DFT results

According to an estimate of the branch point (r2SCAN+rVV10), TeO3 in P4_2/mnm, No. 136 has a charge neutrality level above the VBM of 2.50 eV.